Computed values

With r2SCAN, we obtain for CaIn$_2$ZrO$_6$ (R3, rhombohedral) (remark: signs depend on the cell's orientation) a r$_{33}$^ion of -2.15 pm/V, a r$_{11}$^ion of -1.34 pm/V, a r$_{13}$^ion of -0.54 pm/V, a r$_{51}$^ion of -0.37 pm/V, a r$_{41}$^ion of 0.41 pm/V and a r$_{22}$^ion of 0.57 pm/V.
Calculations on electrons in ZnSnAsP (Cc) with r2SCAN + SOC (remark: The undoped crystal's own electrons and holes change the coefficient by 10 μV/K or more up to 10¹⁸ per cm³ at 900 K, and the second set's often at heavier doping and lower temperature too. Those values hang on the gap, and on giving electrons and holes the same relaxation time. r2SCAN usually makes a gap too narrow. HSE06 gives these bands a gap of 1.14 eV) yield a S at carrier concentration 1e+18 cm⁻³ and T = 300 K of -157 μV K⁻¹, a S at carrier concentration 1e+19 cm⁻³ and T = 300 K of -51 μV K⁻¹ and a S at carrier concentration 1e+20 cm⁻³ and T = 300 K of -79 μV K⁻¹.
With r2SCAN, we obtain for BaBe(PO$_4$)F (Cc, monoclinic) an elastic tensor component C$_{11}$ of 135 GPa, an elastic tensor component C$_{12}$ of 50.8 GPa, an elastic tensor component C$_{13}$ of 48.2 GPa, an elastic tensor component C$_{22}$ of 113 GPa, an elastic tensor component C$_{23}$ of 51.8 GPa and an elastic tensor component C$_{33}$ of 176 GPa.
Calculations on MgAs2O4 (P42/mbc) (at 300 K) with r2SCAN yield a grain-interior phonon thermal conductivity parallel to a at 100 nm grain size of 3.2 W m-1 K-1, a b-axis κ$_{ph}$ within one 100 nm crystallite of 3.2 W m-1 K-1 and a lattice thermal conductivity along the c axis within a single 100 nm grain of 7.1 W m-1 K-1.
Calculations on GaAlF$_6$ (R$\bar{3}$, rhombohedral) (absolute temperature 300 K) with r2SCAN yield a cubic anharmonic force as a percentage of the harmonic force at classical thermal displacements of 16, a percentage contribution of four-phonon processes to the scattering of heat-carrying phonons of 6 and an off-diagonal contribution to lattice thermal conductivity in percent of 3.
Calculations on BaAl$_2$Si$_2$ (I4/mmm, tetragonal) with r2SCAN yield an electron–phonon coupling constant λ of 0.25, a percentage of the electron-phonon coupling constant λ from the three lowest branches of 30 %, a superconducting critical temperature T$_c$ of 0.00 K, a T$_c$^aniso of 0.00 K, a phonon-enhanced Sommerfeld coefficient of 2.8 mJ/(K² mol of formula units) and a spin-summed density of states at the Fermi energy of 0.19 per eV per atom.
Calculations on Bi2MoO6 (Pca21) with r2SCAN yield a single-axis rms displacement u$_{rms}$ (Bi, 0 K) of 0.032 angstrom, a single-axis rms displacement u$_{rms}$ (Mo, 0 K) of 0.033 angstrom and a single-axis rms displacement u$_{rms}$ (O, 0 K) of 0.061 angstrom.
With r2SCAN and HSE06, we obtain for Ba2Cu(AsO4)2 (C2/m) a wavenumber of the most intense infrared band of 744 1/cm, an integrated molar absorption coefficient of the strongest IR band of 1440 km/mol, a summed IR intensity ΣI_IR of 5904 km/mol and a wavenumber of the highest-lying longitudinal polar phonon of 910 1/cm.